First-principles data

We ran PBEsol on HSE06 geometries on nitrogen substituting for oxygen (NO) in θ-alumina (charge 0, spin 1/2, on the O site with 3 Al at a mean 1.79 Å, about Cs symmetry, nucleus: Al with 5 O at 1.88 to 2.02 Å and 1 N at 1.91 Å, 1.91 Å from the atom with the most spin) and found that its ²⁷Al CQ is -7.28 MHz and its integrated spin magnetization in the atom's Voronoi volume is -0.001 electrons.